| Formula | Case | Functional | Remark | Result |
|---|---|---|---|---|
| bare (10-10)-oriented AlN surface | ordered monolayer of the phosphonic acid C12H24F3O3P (R-PO(OH)2 → RPO3H* + H*, R = 12,12,12-trifluorododecyl, H* on a surface anion) | rev-vdW-DF2 | not checked against measurements; a small difference, which magnifies errors; at one density or more, protons moved, so the layer isn't quite the equation's product; at one density or more, the molecules pull a cation off the surface, and may etch it | grafting energy per additional molecule between grafting densities of 3.24 and 4.32 nm⁻² (negative = favourable) -3.7 eV |
| clean β-Mo₂N(001) | ordered monolayer of the amine C18H39N (R-NH2 → RNH2*, R = octadecyl) | r2SCAN+rVV10 on rev-vdW-DF2 geometries | not checked against measurements; r2SCAN+rVV10's magnetism here may be an artefact; the uncoated surface has a lower, rebuilt form; a small difference, which magnifies errors | grafting energy per additional molecule between grafting densities of 3.69 and 5.54 nm⁻² (negative = favourable) -2.1 eV |
| bare GaN(10-10) | ordered monolayer of the phosphonic acid C6H6F9O3P (R-PO(OH)2 → RPO3H* + H*, R = 1H,1H,2H,2H-perfluorohexyl, H* on a surface anion) | r2SCAN+rVV10 on rev-vdW-DF2 geometries | not checked against measurements; a small difference, which magnifies errors; at one density or more, protons moved, so the layer isn't quite the equation's product | grafting energy per additional molecule between grafting densities of 2.03 and 2.43 nm⁻² (negative = favourable) -5.3 eV; grafting energy per additional molecule between grafting densities of 2.43 and 3.04 nm⁻² (negative = favourable) -6.5 eV |
| bare Ni(111) surface | ordered monolayer of the phosphonic acid C11H25O3P (R-PO(OH)2 → RPO3H* + ½ H2, R = undecyl) | BEEF-vdW on rev-vdW-DF2 geometries | not checked against measurements; a small difference, which magnifies errors | grafting energy per additional molecule between grafting densities of 3.21 and 3.85 nm⁻² (negative = favourable) -0.4 eV; grafting energy per additional molecule between grafting densities of 3.85 and 4.81 nm⁻² (negative = favourable) -3.1 eV |
| bare (100)-oriented TiN surface | ordered monolayer of the phosphonic acid C12H24F3O3P (R-PO(OH)2 → RPO3H* + ½ H2, R = 12,12,12-trifluorododecyl) | BEEF-vdW on rev-vdW-DF2 geometries | not checked against measurements; a small difference, which magnifies errors | grafting energy per additional molecule between grafting densities of 3.20 and 3.74 nm⁻² (negative = favourable) -2.5 eV; grafting energy per additional molecule between grafting densities of 3.74 and 4.48 nm⁻² (negative = favourable) -3.7 eV |
| bare Rh(111) surface | ordered monolayer of the phosphonic acid C10H6F17O3P (R-PO(OH)2 → RPO3H* + ½ H2, R = 1H,1H,2H,2H-perfluorodecyl) | rev-vdW-DF2 | not checked against measurements; a small difference, which magnifies errors | grafting energy per additional molecule between grafting densities of 2.30 and 2.68 nm⁻² (negative = favourable) -2.9 eV; grafting energy per additional molecule between grafting densities of 2.68 and 3.22 nm⁻² (negative = favourable) -2.4 eV |
| 4H-polytype SiC(0001) with every topmost Si atom bearing one OH | ordered monolayer of the aminosilane C16H21NSi (O-H* + R-SiMe2(NMe2) → O-SiMe2R* + HNMe2, R = biphenyl-4-yl) | rev-vdW-DF2 | not checked against measurements; on the hexagonally stacked one of this polytype's two terraces; a small difference, which magnifies errors | grafting energy per additional molecule between grafting densities of 2.44 and 3.05 nm⁻² (negative = favourable) -0.1 eV |
| bare Ru(10-10) surface | ordered monolayer of the thiol C4H10S (R-SH → RS* + ½ H2, R = butyl) | r2SCAN+rVV10 on rev-vdW-DF2 geometries | not checked against measurements; a small difference, which magnifies errors | grafting energy per additional molecule between grafting densities of 3.49 and 4.36 nm⁻² (negative = favourable) -2.8 eV |
| hydroxylated monoclinic HfO₂(-111) with 2.3 terminal and 2.3 bridging OH per nm² | ordered monolayer of the silanetriol C8H20O3Si (O-H* + R-Si(OH)3 → O-Si(OH)2R* + H2O, R = octyl) | r2SCAN+rVV10 on rev-vdW-DF2 geometries | not checked against measurements; the silanes aren't cross-linked; a small difference, which magnifies errors; at one density or more, protons moved, so the layer isn't quite the equation's product; at one density or more, includes a rearrangement of the surface | grafting energy per additional molecule between grafting densities of 2.29 and 4.58 nm⁻² (negative = favourable) -1.2 eV |
| bare RuO2(110) | ordered monolayer of the thiol C6H6S (R-SH → RS* + H*, R = phenyl, H* on a surface anion) | BEEF-vdW on rev-vdW-DF2 geometries | not checked against measurements; r2SCAN+rVV10's magnetism here may be an artefact; a small difference, which magnifies errors; at one density or more, without spin, though the layer may be magnetic | grafting energy per additional molecule between grafting densities of 2.55 and 3.40 nm⁻² (negative = favourable) -0.7 eV; grafting energy per additional molecule between grafting densities of 3.40 and 5.10 nm⁻² (negative = favourable) -0.4 eV |
| clean β-Ga₂O₃(010) | ordered monolayer of the amine C10H6F17N (R-NH2 → RNH2*, R = 1H,1H,2H,2H-perfluorodecyl) | optB88-vdW on rev-vdW-DF2 geometries | not checked against measurements; the uncoated surface has a lower, rebuilt form; a small difference, which magnifies errors | grafting energy per additional molecule between grafting densities of 1.46 and 2.91 nm⁻² (negative = favourable) -2.6 eV |
| bare wurtzite ZnO(10-10) | ordered monolayer of the phosphonic acid C12H11O3P (R-PO(OH)2 → RPO3H* + H*, R = biphenyl-4-yl, H* on a surface anion) | r2SCAN+rVV10 on rev-vdW-DF2 geometries | not checked against measurements; a small difference, which magnifies errors; at one density or more, protons moved, so the layer isn't quite the equation's product | grafting energy per additional molecule between grafting densities of 2.39 and 2.98 nm⁻² (negative = favourable) -4.0 eV; grafting energy per additional molecule between grafting densities of 2.98 and 3.98 nm⁻² (negative = favourable) -3.3 eV |
| bare (001) surface of the monoclinic polymorph of WO₃ | ordered monolayer of the thiol C7H8S (R-SH → RS* + H*, R = benzyl, H* on a surface anion) | r2SCAN+rVV10 on rev-vdW-DF2 geometries | not checked against measurements; a small difference, which magnifies errors; at one density or more, protons moved, so the layer isn't quite the equation's product | grafting energy per additional molecule between grafting densities of 1.84 and 3.69 nm⁻² (negative = favourable) -1.6 eV |
| bare rutile SnO₂(110) | ordered monolayer of the sulfonic acid C6H6O3S (R-SO3H → RSO3* + H*, R = phenyl, H* on a surface anion) | optB88-vdW on rev-vdW-DF2 geometries | not checked against measurements; sensitive to the slab's thickness; a small difference, which magnifies errors | grafting energy per additional molecule between grafting densities of 2.33 and 3.11 nm⁻² (negative = favourable) -2.3 eV |
| bare rutile TiO2(110) | ordered monolayer of the thiol C12H23F3S (R-SH → RS* + H*, R = 12,12,12-trifluorododecyl, H* on a surface anion) | BEEF-vdW on rev-vdW-DF2 geometries | not checked against measurements; sensitive to the slab's thickness; a small difference, which magnifies errors | grafting energy per additional molecule between grafting densities of 2.61 and 3.49 nm⁻² (negative = favourable) -0.2 eV |
| bare (-111) surface of the monoclinic polymorph of ZrO₂ | ordered monolayer of the sulfonic acid C6H6O3S (R-SO3H → RSO3* + H*, R = phenyl, H* on a surface anion) | rev-vdW-DF2 | not checked against measurements; a small difference, which magnifies errors | grafting energy per additional molecule between grafting densities of 2.25 and 4.51 nm⁻² (negative = favourable) -1.6 eV |
| bare Ir(111) | ordered monolayer of the thiol C6H5F9S (R-SH → RS* + ½ H2, R = 1H,1H,2H,2H-perfluorohexyl) | r2SCAN+rVV10 on rev-vdW-DF2 geometries | not checked against measurements; a thicker slab probably binds a little more strongly; a small difference, which magnifies errors | grafting energy per additional molecule between grafting densities of 2.24 and 2.62 nm⁻² (negative = favourable) -2.6 eV; grafting energy per additional molecule between grafting densities of 2.62 and 3.14 nm⁻² (negative = favourable) -2.3 eV |
| bare Ta(110) surface | ordered monolayer of the phosphonic acid C12H11O3P (R-PO(OH)2 → RPO3H* + ½ H2, R = biphenyl-4-yl) | BEEF-vdW on rev-vdW-DF2 geometries | not checked against measurements; a small difference, which magnifies errors; at one density or more, a proton has passed between the heads, so the equation gives their average form | grafting energy per additional molecule between grafting densities of 4.35 and 5.21 nm⁻² (negative = favourable) 2.1 eV |
| bare (100)-oriented MgO surface | ordered monolayer of the amine C18H39N (R-NH2 → RNH2*, R = octadecyl) | r2SCAN+rVV10 on rev-vdW-DF2 geometries | not checked against measurements; a small difference, which magnifies errors | grafting energy per additional molecule between grafting densities of 3.25 and 3.79 nm⁻² (negative = favourable) -2.4 eV; grafting energy per additional molecule between grafting densities of 3.79 and 4.55 nm⁻² (negative = favourable) -2.3 eV |
| bare Mo(110) surface | ordered monolayer of the carboxylic acid C12H25NO2 (R-COOH → RCOO* + ½ H2, R = 11-aminoundecyl) | r2SCAN+rVV10 on rev-vdW-DF2 geometries | not checked against measurements; a small difference, which magnifies errors; at one density or more, a carboxylate has bent over, and binds through its carbon too | grafting energy per additional molecule between grafting densities of 3.58 and 4.09 nm⁻² (negative = favourable) -2.7 eV; grafting energy per additional molecule between grafting densities of 4.09 and 4.77 nm⁻² (negative = favourable) -3.7 eV |
| bare Al(111) surface | ordered monolayer of the thiol C12H23F3S (R-SH → RS* + ½ H2, R = 12,12,12-trifluorododecyl) | rev-vdW-DF2 | not checked against measurements; a thicker slab binds a little more weakly; a small difference, which magnifies errors | grafting energy per additional molecule between grafting densities of 3.63 and 4.15 nm⁻² (negative = favourable) -1.6 eV; grafting energy per additional molecule between grafting densities of 4.15 and 4.84 nm⁻² (negative = favourable) -1.4 eV |
| bare Pt(111) | ordered monolayer of the carboxylic acid C5H10O2 (R-COOH → RCOO* + ½ H2, R = butyl) | optB88-vdW on rev-vdW-DF2 geometries | not checked against measurements; a small difference, which magnifies errors | grafting energy per additional molecule between grafting densities of 3.75 and 4.28 nm⁻² (negative = favourable) -1.4 eV; grafting energy per additional molecule between grafting densities of 4.28 and 5.00 nm⁻² (negative = favourable) 0.0 eV |
| bare Pd(111) surface | ordered monolayer of the carboxylic acid C5H10O2 (R-COOH → RCOO* + ½ H2, R = butyl) | rev-vdW-DF2 | not checked against measurements; r2SCAN+rVV10's magnetism here may be an artefact; a small difference, which magnifies errors | grafting energy per additional molecule between grafting densities of 3.81 and 4.36 nm⁻² (negative = favourable) -0.8 eV; grafting energy per additional molecule between grafting densities of 4.36 and 5.09 nm⁻² (negative = favourable) 0.1 eV |
| H-covered diamond(111) with one H per top C site | ordered monolayer of the alkyne C10H18 (C-H* + R-C≡CH → C-CH=CHR*, R = octyl) | rev-vdW-DF2 | not checked against measurements; a small difference, which magnifies errors | grafting energy per additional molecule between grafting densities of 3.65 and 4.56 nm⁻² (negative = favourable) -1.9 eV; grafting energy per additional molecule between grafting densities of 4.56 and 5.21 nm⁻² (negative = favourable) -1.8 eV |